First-principles data

DFT-HSE06 predicts that ilmenite NaSbO$_{3}$ (R$\bar{3}$) has a net spin moment of 0.0 μ_B/atom.